Computed values

[mBEEF] PdZrWSe6, neutral W-on-Se antisite (site 6 of 6) in a sheet, 27-atom cell, from the pure elements (remark: doubtful: it includes the strain energy of another functional's geometry): E_form = 3.89 eV